Computed values

| formula | symmetry | system | theory | remark | result |
|---|---|---|---|---|---|
| CSnZr2 MAX phase | P63/mmc, no. 194 | uniaxially strained by +0.8% along [11-20] | rev-vdW-DF2 | - | density of states within about 0.2 eV of the Fermi level 0.393 states/eV per atom |
| TiVO4 | R-3m | on the lattice of TiZrO4 | GGA-PBEsol | - | mean distance to the nearest neighbour 2.109 Å; mean distance from the V site to its 8 nearest neighbours 2.120 Å |
| CuFeS2O8 | C2/m | - | GGA-PBE | doubtful: it includes the strain energy of another functional's geometry | energy of formation -1.1 eV/atom |
| MoN2W | P3m1, no. 156 | -3% (0001) biaxial strain | GGA-PBEsol | - | lattice constant a 2.818 Å; lattice constant c 6.452 Å; density 11.52 g/cm³; mean distance to the nearest neighbour 1.992 Å; shortest distance from N to its first shell of neighbours 1.988 Å; longest distance from N to its first shell of neighbours 2.050 Å |